DFT results

According to r²SCAN+rVV10, the ligand transfer F* + TiCl4 → Cl* + TiFCl3, which hands Cl to a top Al atom (originally bonded to 5 F) on α-AlF₃(011̄2) at the pentacoordinated surface site (1.92 nm² cell) (remark: the ligand ends on another atom) has a Cl-Al distance in the product between the atoms that were meant to bond of 3.98 Å.